Calculated properties

With RPBE on rescaled r2SCAN geometries, we obtain for decohesion at a (10-10) layer of silicon atoms substituting for nitrogen in tantalum(III) nitride in P-6m2 (WC-type structure, 2.95 Si per nm² or 1 per 4 primitive cells of the plane, neutral cell, cut between atomic planes 1.70 Å apart, with N outermost on one side and Ta on the other) (remark: not checked against measurements; may be of another magnetic state; the clean faces are a reconstruction, which may need heat to form) an E_seg per Si atom (bulk → relaxed cleavage surface, negative values weaken cohesion) of -2.78 eV, a relative change in relaxed cleavage energy compared with the pristine crystal of -44.2 % and a relaxed work of separation W_sep (both surfaces combined) of 1.627 J/m2.